First-principles data

Within r²SCAN, triclinic MoLuO4 [P-1] is found to have an enthalpy of formation of -2.83 eV/atom.
Within r2SCAN+U, monoclinic CrPb3O6 [P2_1/m] is found to have an enthalpy of formation of -1.55 eV/atom.
rhombohedral ZnBa3O4 [R-3c] was studied in HSE, where its enthalpy of formation equals -2.31 eV/atom.
Within r²SCAN, monoclinic Hg2La5 [C2/c] is found to have an enthalpy of formation of -0.34 eV/atom.
manganotapiolite (manganese tantalate) was studied in r²SCAN, where its enthalpy of formation equals -2.89 eV/atom.
Th3IrTe2 [P4/mmm] was studied in r²SCAN, where its enthalpy of formation equals -0.97 eV/atom.
monoclinic GaBa4O [P2_1/m] was studied in rev-vdW-DF2, where its enthalpy of formation equals -1.01 eV/atom.
Within r2SCAN+D4, rhombohedral La2Ge2Se [R-3m] is found to have an enthalpy of formation of -1.39 eV/atom.
BiMg2VO6 [Cmcm] was studied in r²SCAN, where its enthalpy of formation equals -2.48 eV/atom.
rock-salt tin arsenide [Fm-3m] was studied in GGA-PBEsol, where its enthalpy of formation equals -0.09 eV/atom.
AcAs [Fm-3m] was studied in r2SCAN+rVV10, where its enthalpy of formation equals -1.78 eV/atom.
Within r²SCAN, trigonal Mn2YO6 [P-31m] is found to have an enthalpy of formation of -2.41 eV/atom.